Calculated properties

Crystal	Space group	Method	Theoretical Eg [eV]	lab value
Cs2Ca2Cl5Br	Cmmm	HSE06@PBE	6.41	-
NaCl	-	GW (G0W0 from PBEsol)	8.00	band gap = 8.5 eV (NaCl type)